Calculated properties

## CdHg6SeTeS5 [Cm]
GGA-PBEsol results
cell volume per atom: 27 Å^3/atom

## tetragonal BaWO₄, Gd-on-W substitution, 1 in every 4 substituted
HSE results
calculated maximum bandgap in the neighbourhood of the Fermi energy: 2.441 eV
calculated gap between the highest occupied and lowest unoccupied levels: 1.264 eV
net spin magnetization integrated over the cell: 4 Bohr magnetons
largest local magnetic moment (spin contribution): 6.791 Bohr magnetons

## rhombohedral Mg2 Se1 Te1 (112̄0) [R3̄m], t_film = 6.0 Å
GGA-PBEsol results
surface energy γ: 0.8 J m-2

## rhombohedral Co1 Cu1 La2 O6 (112̄0) [R3̄], t_film = 8.2 Å
r²SCAN results
remark: doubtful
largest local magnetic moment (spin contribution): 2.200 Bohr magnetons

## stishovite (SiO2) [P42/mnm], H substituting for O, 6.25% H
GGA-PBEsol results
net spin magnetization integrated over the cell: 1 Bohr magnetons
largest local magnetic moment (spin contribution): 0.192 Bohr magnetons

## monoclinic Al7 Cu2 Hf3 [C2/m], Mn-on-Cu substitution, 1 in every 6 substituted
GGA-PBEsol results
substitution energy: 0.0 eV

## Ta2CrMn3 [R-3m], W substituting for Ta, 1 in 8
LDA results
near-Fermi-level density of states (DOS, window half-width ≈ 0.4 eV): 1.385 states/eV per atom
spin polarization P close to the Fermi level: 5.68 %
net spin magnetization integrated over the cell: 9.738 Bohr magnetons
largest local magnetic moment (spin contribution): 0.835 Bohr magnetons

## monoclinic Ag2 Cd1 S3 Se1 Si1 (010) [Cm], t_film = 15.7 Å
r²SCAN results
surface energy γ: 0.4 J m-2

## δ′-Ti₂N, W-on-Ti substitution, 1 in every 20 substituted
r2SCAN-L results
remark: doubtful: it includes the strain energy of another functional's geometry
substitution energy: 1.7 eV

## V6WGe [Pm-3], neutral W vacancy, 32-atom cell
r²SCAN results
avg. 1NN radial relaxation around the defect (+ outward, − inward): -0.019 Å
largest host-atom relaxation distance: 0.041 Å

## cubic Ba1 O6 Sn1 Sr1 Ti1 [F4̄3m]
rigid-ion Morse (force field) results
cell volume per atom: 13 Å^3/atom

## tetragonal Ba1 F1 Mg1 P1 [P4/nmm]
r²SCAN results
cell volume per atom: 22 Å^3/atom

## trigonal Al1 Co2 Si2 [P3̄m1], Re-on-Co substitution, 1 in every 12 substituted
GGA-PBEsol results
near-Fermi-level density of states (DOS, window half-width ≈ 0.4 eV): 0.406 states/eV per atom

## orthorhombic Cu2 Sc2 Sn1 (110) [Cmmm], t_film = 15.8 Å
r2SCAN+SOC results
near-Fermi-level density of states (DOS, window half-width ≈ 0.2 eV): 0.732 states/eV per atom

## monoclinic Ag2 In2 S1 Se3 [C2], O-on-S substitution, 1 in every 4 substituted
RS-DDH results
calculated maximum bandgap in the neighbourhood of the Fermi energy: 0.921 eV
calculated gap between the highest occupied and lowest unoccupied levels: 0.921 eV

## MgCd2Se3 [Cm]
optB86b-vdW results
calculated maximum bandgap in the neighbourhood of the Fermi energy: 0.986 eV
calculated gap between the highest occupied and lowest unoccupied levels: 0.986 eV